With harmonic transition-state theory on rev-vdW-DF2, we obtain for the decomposition step of surface-bound cyclic C(CH2O)CHCHCHCH to cyclic C(CH2)CHCHCHCH plus adsorbed O on Rh(100) (remark: this method missed its lab check on barriers) a log10 of the forward rate constant in s⁻¹ at 200 °C of 3.8, a log10 of the forward rate constant in s⁻¹ at 300 °C of 5.5, a log10 of the forward rate constant in s⁻¹ at 400 °C of 6.7 and a 300 °C reverse rate constant per site at unit coverages, log10(k/s⁻¹) of 1.4.
With harmonic transition-state theory on optB88-vdW//rev-vdW-DF2, we obtain for Mo(acac)3* → Mo(acac)2* + acac* on O-precovered Mo(110) (9.1 O/nm²) (1.75 nm² cell, acac: acetylacetonate) (remark: the same calculation in rev-vdW-DF2 missed its lab check on clean surfaces' barriers; a lower path may have been missed; may be too fast, as any rise to the separated fragments isn't counted) a log10 of the forward rate constant in s⁻¹ at 200 °C of 10.9, a log10 of the forward rate constant in s⁻¹ at 300 °C of 11.3, a log10 of the forward rate constant in s⁻¹ at 400 °C of 11.5 and a log10 of the reactive sticking probability at 300 °C, assuming no blocking by the layer of 0.0.
Calculations on HCOOH(ads) → COOH(ads) + H(ads) on Ru(0001) at a CH2CHCHCH2 precoverage of 2.0 nm⁻² (in-plane cell area 1.02 nm²) with harmonic transition-state theory on r2SCAN+rVV10//rev-vdW-DF2 (remark: the same calculation in rev-vdW-DF2 missed its lab check on clean surfaces' barriers) yield a log10 of the forward rate constant in s⁻¹ at 200 °C of 12.4, a log10 of the forward rate constant in s⁻¹ at 300 °C of 12.4, a log10 of the forward rate constant in s⁻¹ at 400 °C of 12.5 and a 300 °C reverse rate constant per site at unit coverages, log10(k/s⁻¹) of 3.5.
Calculations on the reaction Ru(tmm)(CO)* → Ru(CO)* + tmm* on Al/Ru-terminated RuAl(110) (tmm: trimethylenemethane) with harmonic transition-state theory on rev-vdW-DF2 (remark: this method missed its lab check on barriers; no saddle, and the path may rise further) yield a log10 of the forward rate constant in s⁻¹ at 200 °C of 5.1, a log10 of the forward rate constant in s⁻¹ at 300 °C of 6.5, a log10 of the forward rate constant in s⁻¹ at 400 °C of 7.4 and a 300 °C reverse rate constant per site at unit coverages, log10(k/s⁻¹) of 12.9.
With harmonic transition-state theory on rev-vdW-DF2, we obtain for CH3CH2OH(ads) → CH2CH2OH(ads) + H(ads) on MeCp-covered Ir(111) (1.9 MeCp/nm²) (in-plane cell area 1.61 nm²) (remark: this method missed its lab check on clean surfaces' barriers) a log10 of the forward rate constant in s⁻¹ at 200 °C of 4.2, a log10 of the forward rate constant in s⁻¹ at 300 °C of 5.5, a log10 of the forward rate constant in s⁻¹ at 400 °C of 6.4 and a 300 °C reverse rate constant per site at unit coverages, log10(k/s⁻¹) of 5.1.
With harmonic transition-state theory on rev-vdW-DF2, we obtain for the reaction Al(dmap)I* → AlI* + dmap* on Al-terminated NiAl(100) (dmap: 1-dimethylamino-2-propoxide) (remark: this method missed its lab check on barriers; the barrier may be far too high, as the path may not begin at the reactant's lowest pose; DFT didn't follow the whole path) a log10 of the forward rate constant in s⁻¹ at 200 °C of 5.0, a log10 of the forward rate constant in s⁻¹ at 300 °C of 6.3, a log10 of the forward rate constant in s⁻¹ at 400 °C of 7.3 and a 300 °C reverse rate constant per site at unit coverages, log10(k/s⁻¹) of 4.8.